DFT results

SevenNet-l3i5 (machine-learned potential) run on Hf2MnPt9 (space group P4/mmm) finished: modulus of rigidity (Hill average) = 70.95 GPa, Young's modulus E in the Hill approximation = 191.5 GPa, C11 = 298.8 GPa, C12 = 182.4 GPa, C13 = 169.5 GPa, C33 = 275.1 GPa
PET-MAD-S 1.6 (machine-learned potential) run on TiTa2Mo (space group P42/mmc) finished: modulus of rigidity (Hill average) = 49.26 GPa, Young's modulus E in the Hill approximation = 132.8 GPa, maximum phonon frequency at Γ (simulation cell) = 242.8 cm⁻¹, energy difference ΔE with respect to the Fm-3m ordered configuration = 8.113 meV/atom, polycrystalline Poisson's ratio ν (Hill average) = 0.347, longitudinal sound velocity vl (polycrystalline) = 4.161 km/s
MACE-MPA-0 (machine-learned potential) run on K1 O6 Pb1 Zr2 (space group C2/c) finished: modulus of rigidity (Hill average) = 20.70 GPa, Young's modulus E in the Hill approximation = 52.10 GPa, polycrystalline Poisson's ratio ν (Hill average) = 0.258, longitudinal sound velocity vl (polycrystalline) = 3.725 km/s, polycrystalline transverse sound velocity = 2.127 km/s, Debye temperature from elastic constants = 263.5 K
PET-MAD-S 1.6 (machine-learned potential) run on Au3BiTe4 (space group I4/mmm) finished: modulus of rigidity (Hill average) = 25.59 GPa, Young's modulus E in the Hill approximation = 67.54 GPa, C11 = 111.9 GPa, C12 = 33.33 GPa, C13 = 34.16 GPa, C33 = 135.9 GPa
PET-OMat-S (machine-learned potential) run on Sc3AgZn2 (space group P-3m1) finished: modulus of rigidity (Hill average) = 37.81 GPa, Young's modulus E in the Hill approximation = 96.89 GPa, C11 = 134.8 GPa, C12 = 48.51 GPa, C13 = 38.96 GPa, C33 = 142.5 GPa
MACE-MPA-0 (machine-learned potential) run on In3 Mn2 (space group P4/m), keeping the Ti2In3 lattice finished: modulus of rigidity (Hill average) = 17.20 GPa, Young's modulus E in the Hill approximation = 46.60 GPa, C11 = 81.27 GPa, C12 = 49.91 GPa, C13 = 37.40 GPa, C33 = 71.81 GPa
MACE-MPA-0 (machine-learned potential) run on Ca1 Hf1 La2 O6 (space group R-3) finished: modulus of rigidity (Hill average) = 55.03 GPa, Young's modulus E in the Hill approximation = 137.7 GPa, C11 = 209.6 GPa, C12 = 88.33 GPa, C13 = 35.57 GPa, C33 = 132.2 GPa
PET-OMat-S (machine-learned potential) run on Hf1 In1 N4 Ti2 (space group P2/m) finished: modulus of rigidity (Hill average) = 115.6 GPa, Young's modulus E in the Hill approximation = 294.6 GPa, polycrystalline Poisson's ratio ν (Hill average) = 0.274, longitudinal sound velocity vl (polycrystalline) = 6.659 km/s, polycrystalline transverse sound velocity = 3.714 km/s, Debye temperature from elastic constants = 553.2 K